Simulation summary

transition-state theory on r²SCAN+rVV10 run on bare Cu(111), reaction HfCl4 → HfCl3* + Cl* at a full inhibitor layer of imidazole (bound by imidazole → C3H3N2* + ½ H2; 6.1 per nm²), less one molecule per cell,, 1.48 nm² cell, gas at 10 Pa (remark: not checked against measurements; the product can fall back, so it assumes a further step that takes 1 s; with estimated vibrations) finished: base-10 logarithm of the per-site net rate in s⁻¹ at 150 °C, assuming no competing reactions = -16.7, base-10 logarithm of the per-site net rate in s⁻¹ at 250 °C, assuming no competing reactions = -15.8, base-10 logarithm of the per-site net rate in s⁻¹ at 350 °C, assuming no competing reactions = -15.2
transition-state theory on HSE06-D3(BJ)//r²SCAN+rVV10 run on amorphous HfO2 with 6.7 OH per 100 Å² of surface, reaction O-H* + GaCl3 → O-GaCl2* + HCl at a full inhibitor layer of (dimethylamino)trimethylsilane (bound by SiMe3(NMe2) + H* → SiC3H9* + C2H7N; 2.5 per nm²), surface cell area 1.19 nm², p = 10 Pa (remark: not checked against measurements; from a constrained structure, not a true saddle; one patch of a glass that a learned potential made; the top may be a constrained point on the way into the layer; with estimated vibrations) finished: Arrhenius parameter Ea for the rate constant from the adsorbed state at 250 °C = 1.58 eV, log k (base 10, k in s⁻¹) for the surface reaction from the adsorbed state at 250 °C = -2.1, log10 of the fraction of impinging molecules that react at 250 °C = -1.0
optB88-vdW//r²SCAN+rVV10 run on bare Ru(0001), reaction HfCl4 → HfCl3* + Cl* at a full inhibitor layer of acetone (bound by acetone → C3H5O* + ½ H2; 4.4 per nm²), 1.57 nm² cell (remark: not checked against measurements; from a constrained structure, not a true saddle; the inhibitors move aside, over an unknown barrier; the top may be a constrained point on the way into the layer) finished: ΔE‡ relative to the separated reactants = -0.61 eV, increase in TS energy caused by the inhibitor, relative to the uninhibited surface, each at its best site = 1.63 eV
transition-state theory on r²SCAN+rVV10 run on TiN (100), bare, dicarbonyl(cyclopentadienyl)(ethyl)ruthenium adsorbed, surface cell area 1.16 nm², p = 10 Pa (remark: not checked against measurements) finished: log10 of the fractional coverage of physisorbed or chemisorbed intact molecules in equilibrium with the gas at 250 °C, not counting reactions = 0.0
transition-state theory on rev-vdW-DF2//r²SCAN+rVV10 run on bare W(110) surface, reaction [C5H7O2]* + Hf(MeCp)2Me2 → Me* + [C5H7O2]Hf(MeCp)2Me* (Hf(MeCp)2Me2 = dimethylbis(methylcyclopentadienyl)hafnium) at a full inhibitor layer of acetylacetone (enol) (bound by Hacac → C5H7O2* + ½ H2; 2.7 per nm²), surface cell area 1.48 nm², p = 10 Pa (remark: not checked against measurements; a higher saddle may lie on the way; an unconfirmed saddle; the product can fall back, so it assumes a further step that takes 1 s; with estimated vibrations) finished: base-10 logarithm of the per-site net rate in s⁻¹ at 150 °C, assuming no competing reactions = -23.7, base-10 logarithm of the per-site net rate in s⁻¹ at 250 °C, assuming no competing reactions = -19.9, base-10 logarithm of the per-site net rate in s⁻¹ at 350 °C, assuming no competing reactions = -18.4
transition-state theory on r²SCAN+rVV10 run on amorphous SiO2 with 4.1 OH per nm², reaction O-H* + MoCl5 → O-MoCl4* + HCl at a full inhibitor layer of (dimethylamino)dimethyl(3,3,3-trifluoropropyl)silane (bound by SiMe2(C2H4CF3)(NMe2) + H* → SiC5H10F3* + C2H7N; 2.1 per nm²), 1.45 nm² cell, gas at 10 Pa (remark: not checked against measurements; an unconfirmed saddle; one patch of a glass that a learned potential made; the slab has a lower form; with estimated vibrations) finished: Arrhenius parameter Ea for the rate constant from the adsorbed state at 400 °C = 1.03 eV, base-10 logarithm of the Arrhenius A factor for reaction from the adsorbed precursor state in s⁻¹ at 400 °C = 12.2, log k (base 10, k in s⁻¹) for the surface reaction from the adsorbed state at 400 °C = 4.5, log10 of the reverse rate constant in s⁻¹ at 400 °C = 11.2, log10 of the fraction of impinging molecules that react at 400 °C = -8.4
transition-state theory on optB88-vdW//r²SCAN+rVV10 run on amorphous Al2O3 with 7.2 F per nm², bis(ethylcyclopentadienyl)ruthenium adsorbed, 1.11 nm² cell, gas at 10 Pa (remark: not checked against measurements; one patch of a glass that a learned potential made; the slab has a lower form) finished: log10 of the fractional coverage of physisorbed or chemisorbed intact molecules in equilibrium with the gas at 250 °C, not counting reactions = -1.1